optB88-vdW gives the As_{Te} defect (site 4 of 4) in orthorhombic NbMo2ReTe8 (No. 25) (1 of 32 replaced) (remark: doubtful: it includes the strain energy of another functional's geometry) an energy of substitution of 0.67 eV.

r2SCAN+D3(BJ) predicts that the (10-10) surface of Ti2Cu3Al (P63/mmc) (4.3 Å film) (remark: doubtful: it includes the strain energy of another functional's geometry) has an E_surf of 2.34 J m-2.

rVV10 predicts that triclinic Cs6Na3Ir3O2Cl16 (No. 2) (distant pair) has a total spin moment m_s of the cell of 2 μB and a largest local magnetic moment (spin contribution) of 0.424 μB.

PET-OMAD-S+D3(BJ) (machine-learned potential) predicts that orthorhombic ordered HgSe0.6Te0.4 (No. 44) (remark: without LO-TO splitting) has a highest-frequency Γ mode without LO–TO splitting of 183 cm⁻¹.

HSEsol gives the (100) surface of Cs2TeCl4Br2 (I4/mmm) (3.8 Å film) an ionization potential (IP) of 6.76 eV.

mBEEF predicts that VNi3 (P63/mmc) has a formation enthalpy of -0.22 eV/atom.

r2SCAN+SOC gives a neutral Cu vacancy in ZrIr2Cu (P4/mmm) (32-atom cell) a DOS near E_F (about ±0.4 eV) of 0.716 states/eV per atom.

DFT (LDA) predicts that Be2Pb2PAs3 (C2) has a DOS near E_F (about ±0.4 eV) of 0.078 states/eV per atom.

DFT-PBEsol predicts that the Zn_{Cu} defect in cubic TiAgCu4 (No. 216) (1 of 16 replaced) has a DOS near E_F (about ±0.4 eV) of 0.573 states/eV per atom.

r2SCAN+D3(BJ) predicts that rhombohedral Y2CI2 (No. 166) has an a-axis lattice constant of 3.857 Å, a c lattice constant of 31.39 Å, a mass density of 5.464 g/cm^3, a mean nearest-neighbor separation of 2.788 Å and a mean separation ⟨d⟩ between carbon and its 6 closest neighbors of 2.583 Å.

SOGGA gives Ti3Ta2Al2C3 (R3m) a DOS near E_F (about ±0.4 eV) of 0.344 states/eV per atom.

DFT-r2SCAN predicts that a (10-10) slab of hexagonal ScZn2 (No. 194) (t_film = 13.5 Å) has a calculated bandgap energy of 0.00 eV.